Simulation summary

crystal & space group & system & method & remark & result \\
\hline
cubic ZnCa$_3$N & Pm-3m & $\mathrm{S_{N}}$, 1/8 substitution & DFT-HSE06 & - & D(E) averaged from about 0.4 eV below to about 0.4 eV above E$_F$ 0.467 states/eV per atom \\
tetragonal NiCaN & P4$_2$/mmc & - & DFT (LDA) & - & D(E) averaged from about 0.4 eV below to about 0.4 eV above E$_F$ 0.478 states/eV per atom \\
rhombohedral Y$_4$SrSe$_5$ & R-3m & $\mathrm{Lu_{Y}}$ (site 2 of 2), 25% Lu doping & rMS-RPBEl & - & D(E) averaged from about 0.4 eV below to about 0.4 eV above E$_F$ 0.399 states/eV per atom \\
tetragonal Ga$_4$AgIr$_3$La$_2$ & P-4m2 & $\mathrm{Ir_{i}}^{×}$, simulation box of 30 atoms & r²SCAN+SOC & - & D(E) averaged from about 0.4 eV below to about 0.4 eV above E$_F$ 0.546 states/eV per atom \\
hexagonal TaSe$_2$ & P-6m2 & - & vdW-DF3-opt2 & - & D(E) averaged from about 0.4 eV below to about 0.4 eV above E$_F$ 0.680 states/eV per atom \\
monoclinic TiZrSe$_4$ & P2/m & $\mathrm{S_{Se}}$ (next to 2 Ti and 1 Zr), 1/16 substitution & r²SCAN+D3(BJ) & - & D(E) averaged from about 0.4 eV below to about 0.4 eV above E$_F$ 0.169 states/eV per atom \\
orthorhombic Al$_8$Ga$_3$La$_3$ & Immm & $\mathrm{Hg_{Ga}}$ (10-fold site), 1/9 substitution & DFT-r2SCAN & - & D(E) averaged from about 0.4 eV below to about 0.4 eV above E$_F$ 0.307 states/eV per atom \\
cubic AgFr$_2$F$_6$ & Fm-3m & $\mathrm{V_{Ag}}^{×}$, simulation box of 36 atoms & AM05 & doubtful: the average over energy may be far from the value at the Fermi level itself, and can even change the other way & D(E) averaged from about 0.4 eV below to about 0.4 eV above E$_F$ 1.608 states/eV per atom \\
monoclinic ZrTe$_3$ & P2$_1$/m & - & r²SCAN+D3(BJ) & - & D(E) averaged from about 0.4 eV below to about 0.4 eV above E$_F$ 0.278 states/eV per atom \\
tetragonal InAg$_2$BaSe$_4$ & I-42m & - & mBEEF & doubtful: the average over energy may be far from the value at the Fermi level itself, and can even change the other way & D(E) averaged from about 0.4 eV below to about 0.4 eV above E$_F$ 0.260 states/eV per atom \\
tetragonal Ga$_3$NbZr$_4$ & I4/mcm & $\mathrm{Ta_{Zr}}$, 12.5% Ta doping & DFT (LDA) & - & D(E) averaged from about 0.4 eV below to about 0.4 eV above E$_F$ 0.926 states/eV per atom \\
orthorhombic Pd$_2$CaSb & Pnma & $\mathrm{Ta_{Ca}}$, 1/8 substitution & DFT-r2SCAN & - & D(E) averaged from about 0.4 eV below to about 0.4 eV above E$_F$ 0.320 states/eV per atom \\
triclinic Os$_2$W$_3$Cr$_3$S$_8$ & P1 & - & DFT (LDA) & - & D(E) averaged from about 0.4 eV below to about 0.4 eV above E$_F$ 0.491 states/eV per atom \\
InSn2Te4 & I-42d & - & DFT-r2SCAN & - & D(E) averaged from about 0.4 eV below to about 0.4 eV above E$_F$ 0.319 states/eV per atom \\
SnPdSe$_3$ & - & $\mathrm{P_{Se}}$ (next to 3 Pd) in a sheet, 1/12 substitution & r²SCAN+D3(BJ) & doubtful: the average over energy may be far from the value at the Fermi level itself, and can even change the other way & D(E) averaged from about 0.4 eV below to about 0.4 eV above E$_F$ 0.336 states/eV per atom \\
tetragonal Ni$_9$MoTi$_2$ & P4/mmm & $\mathrm{Ag_{Ni}}$ (site 3 of 4), 1/36 substitution & r²SCAN+rVV10 & - & D(E) averaged from about 0.4 eV below to about 0.4 eV above E$_F$ 0.807 states/eV per atom; spin polarisation near the Fermi level 38.18 %; total spin magnetic moment of the cell 9.445 μB; highest spin moment of any atom 0.994 μB \\